Calculated properties

compound	symmetry	functional	result
KAgBi2O4	C2/m	hybrid DFT (HSE06)	cell volume per atom 21 Å3/atom
EuCrN3	Pm-3m	DFT (PBE)	bulk modulus 208 GPa